Computed values

1. LaCu2Ge2 [I4/mmm]: r²SCAN optical dielectric constant (real part, 633 nm) 2.2, imaginary part of the dielectric function at 633 nm 15
2. Zr5Ti [P-62m]: r²SCAN optical dielectric constant (real part, 633 nm) -2.0, imaginary part of the dielectric function at 633 nm 28
3. Pt8Zn2Ge [C2/m]: r²SCAN optical dielectric constant (real part, 633 nm) -6.7, imaginary part of the dielectric function at 633 nm 25
4. Y5Si2Sb2 [Cmce]: r2SCAN+rVV10 optical dielectric constant (real part, 633 nm) 5.9, imaginary part of the dielectric function at 633 nm 16
5. Sr2AgGaN [P21/m]: r²SCAN optical dielectric constant (real part, 633 nm) 2.0, imaginary part of the dielectric function at 633 nm 5.1
6. Hf2NbSn [P4/mmm]: r²SCAN optical dielectric constant (real part, 633 nm) 2.4, imaginary part of the dielectric function at 633 nm 20
7. Cu4In3Sn [Pmm2]: r²SCAN optical dielectric constant (real part, 633 nm) -16, imaginary part of the dielectric function at 633 nm 23
8. Cs3YTh2S6 [C2/m]: r2SCAN+rVV10 optical dielectric constant (real part, 633 nm) 2.7, imaginary part of the dielectric function at 633 nm 2.1
9. La2YCu2Al7 [R-3m]: r²SCAN optical dielectric constant (real part, 633 nm) -2.1, imaginary part of the dielectric function at 633 nm 34
10. Sc5Ru4Pd [P4/mmm]: r²SCAN optical dielectric constant (real part, 633 nm) 2.1, imaginary part of the dielectric function at 633 nm 11
11. HfZrNi2Pd2In2 [P-4m2]: r²SCAN optical dielectric constant (real part, 633 nm) 1.6, imaginary part of the dielectric function at 633 nm 15
12. Ir2Cu2Zn5 [P-1]: r²SCAN optical dielectric constant (real part, 633 nm) -0.70, imaginary part of the dielectric function at 633 nm 23